DFT results

r2SCAN meta-GGA predicts that a Si dangling bond (backed by three Si, a centre of the Pb family) with N in place of the Si near the interface of SiO₂ on Si₀.₇₅Ge₀.₂₅(110) with the in-plane lattice parameter of the Si₀.₇₅Ge₀.₂₅ fixed to that of Si (in the Si₀.₇₅Ge₀.₂₅, 1.0 Å away from interface 1) (remark: one site in one model; not checked against measurements) has a passivation reaction energy (negative if exothermic) exchanging atoms with N2 molecules and Si (Fermi level at mid-gap of Si0.75Ge0.25) of -1.32 eV.